Formula	Space group	System	Theory	Result	expt.
BaPbTi2O6	Amm2, #38	-	DFT (r2SCAN)	computed lowest direct bandgap 2.846 eV	-
RuNbO4	Cmmm, #65	-	DFT (r2SCAN)	net magnetic moment μ 0.20 μ_B/atom	-
tin(IV) oxide (SnO2)	P6_222, #180	-	DFT-PBE	electron band mass 0.36 m₀	SnO2 (P42/mnm): electron mass = 0.3 m_e (density-of-states)
Ca3ReH7	P63/mmc	-	DFT-PBEsol	unit-cell parameter a 5.150 Å; cell length c 12.08 Å; theoretical density 3.752 g/cm^3; avg. NN distance rNN 1.964 Å	-
barium yttrium niobate (Ba2YNbO6)	Fm-3m, #225	+3.6% [110]/[001] shear strain	PET-OMAD-S (machine-learned potential)	strain energy 3.749 meV per atom; shearing stress 2.252 GPa	-
CaMgRb2F6	Fm-3m, #225	uniaxially strained by -1% along [001]	DFT-PBE	strain energy 0.547 meV per atom; uniaxial stress σ (positive in tension) -0.993 GPa	-
fluorite-type erbium dihydride	-	-	DFT-PBEsol	lowest Γ-point phonon frequency excluding acoustic modes (imaginary reported as negative) 912.8 1/cm	-
Cs2FCl	R-3m	-	DFT-PBE	unit-cell parameter a 4.621 Å; cell length c 23.13 Å; theoretical density 3.729 g/cm^3; avg. NN distance rNN 3.220 Å	-